Simulation summary

Task: estimate the GGA-PBEsol result for tetragonal (P42/nmc) ZrO2 with Gd on 12.5% of the cation sites and compensating vacancies on 3.12% of the O sites (clamped to the polar phase's (111) plane at -2% biaxial strain, in its own lowest orientation, one quasi-random Zr28Gd4O62 cell) (remark: the same calculation in r2SCAN+rVV10 missed its lab check).
Answer: energy relative to the antipolar Pbca film -48.3 meV per formula unit